crystal  space group  theory  result
tetragonal Cu3PSe4  I-42m, #121  r2SCAN  single-axis rms displacement u_rms (Cu, 0 K) 0.053 Å; single-axis rms displacement u_rms (P, 0 K) 0.048 Å; single-axis rms displacement u_rms (Se, 0 K) 0.043 Å
orthorhombic AgF3  Pnma, #62  r2SCAN  single-axis rms displacement u_rms (Ag, 0 K) 0.035 Å; single-axis rms displacement u_rms (F, 0 K) 0.072 Å
monoclinic BaLa2WO7  P2_1/c, #14  r2SCAN  single-axis rms displacement u_rms (Ba, 0 K) 0.038 Å; single-axis rms displacement u_rms (La, 0 K) 0.033 Å; single-axis rms displacement u_rms (W, 0 K) 0.028 Å; single-axis rms displacement u_rms (O, 0 K) 0.059 Å
LaScTeO6  P-31c  r2SCAN  single-axis rms displacement u_rms (La, 0 K) 0.035 Å; single-axis rms displacement u_rms (Sc, 0 K) 0.042 Å; single-axis rms displacement u_rms (Te, 0 K) 0.029 Å; single-axis rms displacement u_rms (O, 0 K) 0.057 Å
rhombohedral Na4HgAs2  R-3m, #166  r2SCAN+rVV10  single-axis rms displacement u_rms (Na, 0 K) 0.077 Å; single-axis rms displacement u_rms (Hg, 0 K) 0.043 Å; single-axis rms displacement u_rms (As, 0 K) 0.049 Å
6H-perovskite Ba3MgIr2O9  -  r2SCAN  single-axis rms displacement u_rms (Ba, 0 K) 0.036 Å; single-axis rms displacement u_rms (Mg, 0 K) 0.050 Å; single-axis rms displacement u_rms (Ir, 0 K) 0.026 Å; single-axis rms displacement u_rms (O, 0 K) 0.058 Å
monoclinic Hf2Te  C2/m, #12  r2SCAN  single-axis rms displacement u_rms (Hf, 0 K) 0.031 Å; single-axis rms displacement u_rms (Te, 0 K) 0.035 Å
cubic Y3In5O12  Ia-3d, #230  r2SCAN  single-axis rms displacement u_rms (Y, 0 K) 0.038 Å; single-axis rms displacement u_rms (In, 0 K) 0.034 Å; single-axis rms displacement u_rms (O, 0 K) 0.058 Å
AgIn4SbSe8  R3m  r2SCAN+rVV10  single-axis rms displacement u_rms (Ag, 0 K) 0.051 Å; single-axis rms displacement u_rms (In, 0 K) 0.045 Å; single-axis rms displacement u_rms (Sb, 0 K) 0.044 Å; single-axis rms displacement u_rms (Se, 0 K) 0.046 Å
orthorhombic NaMnVO4  Pnma, #62  r2SCAN+U  single-axis rms displacement u_rms (Na, 0 K) 0.069 Å; single-axis rms displacement u_rms (Mn, 0 K) 0.050 Å; single-axis rms displacement u_rms (V, 0 K) 0.039 Å; single-axis rms displacement u_rms (O, 0 K) 0.063 Å
monoclinic CsO3  P2_1/c, #14  r2SCAN  single-axis rms displacement u_rms (Cs, 0 K) 0.052 Å; single-axis rms displacement u_rms (O, 0 K) 0.090 Å
monoclinic KZn4(BO3)3  P2/c, #13  r2SCAN  single-axis rms displacement u_rms (K, 0 K) 0.076 Å; single-axis rms displacement u_rms (Zn, 0 K) 0.045 Å; single-axis rms displacement u_rms (B, 0 K) 0.056 Å; single-axis rms displacement u_rms (O, 0 K) 0.064 Å
cubic Gd2Ir2O7  Fd-3m, #227  r2SCAN  single-axis rms displacement u_rms (Gd, 0 K) 0.033 Å; single-axis rms displacement u_rms (Ir, 0 K) 0.024 Å; single-axis rms displacement u_rms (O, 0 K) 0.053 Å
orthorhombic GeO2  Pna2_1, #33  r2SCAN  single-axis rms displacement u_rms (Ge, 0 K) 0.039 Å; single-axis rms displacement u_rms (O, 0 K) 0.063 Å
monoclinic CuAsO4  C2/m, #12  r2SCAN+rVV10  single-axis rms displacement u_rms (Cu, 0 K) 0.039 Å; single-axis rms displacement u_rms (As, 0 K) 0.034 Å; single-axis rms displacement u_rms (O, 0 K) 0.052 Å
orthorhombic Zr2CuGe4  Cmcm, #63  r2SCAN  single-axis rms displacement u_rms (Zr, 0 K) 0.034 Å; single-axis rms displacement u_rms (Cu, 0 K) 0.043 Å; single-axis rms displacement u_rms (Ge, 0 K) 0.039 Å
double perovskite Ba2CoMoO6  -  r2SCAN+U  single-axis rms displacement u_rms (Ba, 0 K) 0.035 Å; single-axis rms displacement u_rms (Co, 0 K) 0.040 Å; single-axis rms displacement u_rms (Mo, 0 K) 0.030 Å; single-axis rms displacement u_rms (O, 0 K) 0.058 Å
hexagonal Rb3Mo2Cl9  P6_3/mmc, #194  r2SCAN+U+rVV10  single-axis rms displacement u_rms (Rb, 0 K) 0.060 Å; single-axis rms displacement u_rms (Mo, 0 K) 0.042 Å; single-axis rms displacement u_rms (Cl, 0 K) 0.064 Å
tetragonal DyPt3B  P4mm, #99  r2SCAN  single-axis rms displacement u_rms (Dy, 0 K) 0.035 Å; single-axis rms displacement u_rms (Pt, 0 K) 0.030 Å; single-axis rms displacement u_rms (B, 0 K) 0.061 Å
Na3BaSr2Sb3  Amm2  r2SCAN+rVV10  single-axis rms displacement u_rms (Na, 0 K) 0.071 Å; single-axis rms displacement u_rms (Ba, 0 K) 0.042 Å; single-axis rms displacement u_rms (Sr, 0 K) 0.047 Å; single-axis rms displacement u_rms (Sb, 0 K) 0.042 Å
MgCoCr4O8  I-4m2  r2SCAN+U  single-axis rms displacement u_rms (Mg, 0 K) 0.048 Å; single-axis rms displacement u_rms (Co, 0 K) 0.039 Å; single-axis rms displacement u_rms (Cr, 0 K) 0.035 Å; single-axis rms displacement u_rms (O, 0 K) 0.050 Å
tetragonal YPt2Si2  P4/nmm, #129  r2SCAN  single-axis rms displacement u_rms (Y, 0 K) 0.039 Å; single-axis rms displacement u_rms (Pt, 0 K) 0.032 Å; single-axis rms displacement u_rms (Si, 0 K) 0.047 Å
monoclinic Ba2WO3F4  Cc, #9  r2SCAN  single-axis rms displacement u_rms (Ba, 0 K) 0.039 Å; single-axis rms displacement u_rms (W, 0 K) 0.029 Å; single-axis rms displacement u_rms (O, 0 K) 0.061 Å; single-axis rms displacement u_rms (F, 0 K) 0.068 Å
alpha-Dy2S3  -  r2SCAN  single-axis rms displacement u_rms (Dy, 0 K) 0.033 Å; single-axis rms displacement u_rms (S, 0 K) 0.049 Å